DFT results

kalicinite (potassium hydrogen carbonate) by r2SCAN+rVV10 => energy above hull 0.0 meV/atom, cohesive energy 4.92 eV/atom, density 2.28 g/cm³ [experiment: density = 2.17 g/cm³ (specific gravity)]
copper(II) gallate (CuGa2O4) (I41/amd) by DFT-r2SCAN => energy above hull 73 meV/atom, cohesive energy 4.63 eV/atom, density 6.21 g/cm³ [experiment: CuGa2O4 (spinel, Fd-3m): density = 6.17 g/cm³ (X-ray density)]